Simulation summary

| Formula | Space group | Theory | Formation enthalpy [eV per atom] |
|---|---|---|---|
| tetragonal ordered In₀.₇₅Ga₀.₂₅Se | I4̄2m | DFT-LDA | -0.43 |